Simulation summary

K3Na2AlF9 (P-3m1) was studied in r²SCAN, where its reflectance (λ = 450 nm) equals 2 %, its reflectance (λ = 550 nm) equals 1 %, its reflectance (λ = 633 nm) equals 1 % and its reflectance (λ = 650 nm) equals 1 %.